Calculated properties

crystal, symmetry, system, theory, ionization potential [eV]
Y₂(CN₂)₃, "C2/m, #12", "(010) surface plane, Y2(CN2)3 termination above Y2(CN2)3, from the bulk band edges", HSE, 6.01